Simulation summary

Q: What does r²SCAN on HSE06 geometries give for the Fe–Hf complex (FeGa–HfGa) in monoclinic Ga$_{2}$O$_{3}$ (+1 charge state, spin-5/2, at Ga sites with 6 and 6 O neighbors at average distances of 2.00 and 2.00 Å respectively, near-C1 symmetry)?
A: The net spin on all the Fe atoms is 4.19 electrons, the net spin on all the Ga atoms is 0.04 electrons, the net spin on all the Hf atoms is 0.00 electrons and the net spin on all the O atoms is 0.76 electrons.

Task: estimate the r²SCAN on HSE06 geometries result for Fe incorporated on the Si sublattice (FeSi) in zinc-blende SiGe (ordered alloy, charge -2, total spin 2, pseudo-Td).
Answer: net spin on all the Fe atoms 3.71 electrons, net spin on all the Ge atoms 0.50 electrons and net spin on all the Si atoms -0.21 electrons

Q: What does DD-PBE0 on HSE06 geometries give for the Fe–Sn complex (FeGa–SnGa) in wurtzite GaN in P6$_{3}$mc (charge state 0, S = 2, approximately Cs symmetry)?
A: The net spin on all the Fe atoms is 3.60 electrons, the net spin on all the Ga atoms is 0.08 electrons, the net spin on all the N atoms is 0.33 electrons and the net spin on all the Sn atoms is 0.00 electrons.

Task: estimate the HSE06 result for Fe incorporated on the Y sublattice (FeY) in C-type Y$_{2}$O$_{3}$ (q = +2, S = 3/2, 6-fold coordinated Y site with a mean O–Y distance of 2.28 Å, approximate S$_{6}$ symmetry).
Answer: net spin on all the Fe atoms 3.30 electrons, net spin on all the O atoms -0.32 electrons and net spin on all the Y atoms 0.03 electrons